hydroxylated monoclinic HfO2 (001) facet with 7.6 μ-OH groups per nm², surface Hf atom (bonded to 6 O, and to N of the adsorbate; 1.1 Å below the adsorbate-free surface's top heavy atom) beside intact adsorbed aniline, coverage 0.95 per nm²; PBEsol ΔSCF on r²SCAN+rVV10 geometries (remark: its lab check passed, but had no case like this; less sure for a transition metal in a compound); XPS chemical shift of Hf 4f7/2 from the substrate component -0.12 eV